Simulation summary

CaInN in Pmma by r2SCAN meta-GGA => energy of formation -0.58 eV per atom
RuSn4Te2 in P-3m1 by GGA-PBEsol => energy of formation -0.09 eV per atom
Na3CdOF3 in P4/mmm by r²SCAN+rVV10 => energy of formation -2.52 eV per atom
LiScHfZrS₆ in C2, #5 by r²SCAN+rVV10 => energy of formation -1.89 eV per atom
Mo₂GaN in P6̄m2, #187 by r2SCAN meta-GGA => energy of formation -0.28 eV per atom
Be₄Se₃S in P6₃mc, #186 by HSE06 hybrid DFT => energy of formation -0.99 eV per atom
Ba₄PdPt₃Si₄ in P6̄m2, #187 by r2SCAN meta-GGA => energy of formation -0.82 eV per atom
K₃TaO₄ in Pmn2₁, #31 by r2SCAN meta-GGA => energy of formation -2.44 eV per atom
ZrAs₂ in I4/mcm, #140 by r2SCAN meta-GGA => energy of formation -0.93 eV per atom
Ba₄TiO₆ in I4/mmm, #139 by r2SCAN meta-GGA => energy of formation -3.08 eV per atom
ilmenite-type AgBiO₃ by HSE06 hybrid DFT => energy of formation -0.49 eV per atom
LuCuMg2W4O16 in P2/c by HSE06 hybrid DFT => energy of formation -2.36 eV per atom